Simulation summary

At the r2SCAN level, Cr4Si3 (Pna21) shows a formation energy of -0.19 eV per atom.
According to r2SCAN, La₂YRhO₆ (P2₁/m, no. 11) has a volume of 13.8 Å³ per atom.